At the PBE level, BaAlSiH (P3m1) (remark: doubtful) shows a mh* (harmonic average over directions) of 0.707 m_e.
At the PBE+D3(BJ) level, In3GaTeSe3 (P3m1) (remark: doubtful: the gap is so narrow that the bands may be inverted) shows a mh* (harmonic average over directions) of 0.086 m_e.
At the GLLB-SC level, gallium aluminum arsenide (Ga2AlAs3) (Imm2) (+1.5% biaxial strain in the (001) plane) shows a mh* (harmonic average over directions) of 0.155 m_e.
According to PBE, Zr2GeO6 (P-3m1) has a mh* (harmonic average over directions) of 1.009 m_e.
According to r²SCAN, barium bismuth tantalum oxide (Ba2BiTaO6) (Pmm2) (remark: doubtful) has a mh* (harmonic average over directions) of 1.084 m_e.
At the PBEsol level, ZrSi2O6 (C222) (at 3 GPa) (remark: doubtful) shows a mh* (harmonic average over directions) of 1.877 m_e.
At the r2SCAN+rVV10 level, hafnium zirconium oxide (Hf3ZrO8) (Amm2) (-0.8% uniaxial strain along [100]) (remark: doubtful) shows a mh* (harmonic average over directions) of 1.155 m_e.
At the rSCAN level, CdZnSSe (P3m1) shows a mh* (harmonic average over directions) of 0.385 m_e.
At the r²SCAN level, sodium carbonate (Na2CO3) (C2/m) (-1.5% biaxial strain in the (001) plane) (remark: doubtful) shows a mh* (harmonic average over directions) of 2.801 m_e.
At the GLLB-SC level, Sn2SSe3 (P-3m1) (+0.5% biaxial strain in the (0001) plane) shows a mh* (harmonic average over directions) of 0.648 m_e.
According to PBEsol, hafnium germanate (HfGeO4) (P4/nbm) (remark: doubtful) has a mh* (harmonic average over directions) of 2.414 m_e, a Voigt–Reuss–Hill shear modulus of 73.21 GPa, a Poisson's ratio from the Hill-averaged bulk and shear moduli of 0.365, a longitudinal acoustic velocity (polycrystalline average) of 6.346 km/s, an aggregate shear-wave velocity VS of 2.926 km/s and a Debye temperature from elastic constants of 452.6 K.
At the r2SCAN+D3(BJ) level, CsCl-type CsAu (Pm-3m) (+2.4% uniaxial strain along [001]) shows a mh* (harmonic average over directions) of 0.192 m_e, a strain energy Es of 1.056 meV/atom and an applied uniaxial stress (σ > 0 for tension) of 0.381 GPa.
At the PBEsol level, LiScZr2O6 (C2/m) shows a mh* (harmonic average over directions) of 1.374 m_e.
At the PBEsol level, a sheet of PtS2 (+2% biaxial strain in its plane) shows a mh* (harmonic average over directions) of 0.765 m_e, a strain energy Es of 9.268 meV/atom and a mean normal membrane stress (tension positive) of 2.141 N/m.
According to r²SCAN, strontium cerate (SrCeO3) (P3m1) (-3% biaxial strain in the (0001) plane, other dimensions held) (remark: doubtful) has a mh* (harmonic average over directions) of 3.783 m_e.
At the SCAN level, indium gallium nitride (InGa3N4) (Pm) (+1% uniaxial strain along [010]) shows a mh* (harmonic average over directions) of 0.371 m_e, a strain energy Es of 0.789 meV/atom and an applied uniaxial stress (σ > 0 for tension) of 2.363 GPa.
At the PBEsol level, magnesium zinc mercury telluride (MgZnHgTe3) (Imm2) shows a mh* (harmonic average over directions) of 0.164 m_e.
According to r²SCAN, magnesium aluminum tin oxide (MgAl2SnO6) (R32) (at 8 GPa) has a mh* (harmonic average over directions) of 0.763 m_e.
At the r²SCAN level, hafnium zirconium oxide (HfZr4O10) (R-3m) (at 20 GPa) shows a mh* (harmonic average over directions) of 0.711 m_e.
At the r²SCAN level, InBN2 (P3m1) shows a mh* (harmonic average over directions) of 0.389 m_e.
According to LDA, aluminum germanide (Al4Ge) (R-3m) (remark: doubtful) has a mh* (harmonic average over directions) of 0.258 m_e.
At the r²SCAN level, hexagonal lithium peroxide (P6_3/mmc) (+1.5% biaxial strain in the (0001) plane) (remark: doubtful) shows a mh* (harmonic average over directions) of 2.857 m_e.
At the PBEsol level, magnesium zinc oxide (MgZn4O5) (R-3m) (remark: doubtful) shows a mh* (harmonic average over directions) of 1.073 m_e.
At the PBEsol level, Zn2HfSnO6 (R3) (remark: doubtful) shows a mh* (harmonic average over directions) of 4.112 m_e.